Simulation summary

According to RPBE, an ordered alloy with rhodium at a site fraction x = 1/16 on the tungsten sublattice of W (space group Im-3m) (charge-neutral W15Rh cell with Pm-3m symmetry) has a mean lattice constant a (of the host's cell) of 3.190 Å.